Simulation summary

TiN/Al₀.₆₇Sc₀.₃₃N/TiN stack in short circuit ((0001)-oriented wurtzite film, Ti-terminated (111) electrodes), 8 cation planes thick, ordered alloy with zigzag chains of the rarer cation, rock-salt TiN strained to fit the film, single domain, with Y in place of all the outermost cations at its top interface, polarized away from the top interface
functional: TASK on r²SCAN+rVV10 geometries
remark: not checked against measurements; the electrode is strained by up to 5.6%; carriers spilled into the film in r2SCAN+rVV10, so barriers and fields reflect a pinned band edge, not the interface
Δ(E_CBM − EF) at the top interface relative to the stoichiometric termination: -1.73 eV